Computed values

Crystal	Space group	Theory	Remark	ΔE_mix vs. P3m1 InGaSb2 and P3m1 AlGaSb2 [meV/atom]
AlIn2Ga3Sb6	P31m	PW91	doubtful: it includes the strain energy of another functional's geometry	-3.052